Calculated properties

[r²SCAN+rVV10] alpha-cristobalite SiO2 (101) surface carrying 4.9 × 10¹⁴ single silanols/cm², band of the O-H stretch of hydrogen-bonded OH bonded to Hf and Si (one mode per cell) at the reacting site before the step O-HfCl3* + Me2NNH2 → O-HfCl2(NHNMe2)* + HCl (earlier: HfCl4 binds at O-H and loses Cl as HCl), 1.6 nm² cell (remark: not checked against measurements): per-cell infrared absorption intensity for light polarized normal to the surface = 0.2 km/mol
[r²SCAN+rVV10] NH2/H-terminated Si(100)-(2×1) (one of each per dimer, all NH2 on the same side of the dimer row), band of the antisymmetric Hf-Cl stretch of Cl bonded to Hf (mixed with the motion of the slab's own bonds; one mode per cell) at the reacting site after the step N-H* + HfCl4 → N-HfCl3* + HCl, 1.2 nm² cell (remark: not checked against measurements; the product may have lower forms; less sure, as it couples to atoms that were held): per-cell infrared absorption intensity for light polarized normal to the surface = 1.4 km/mol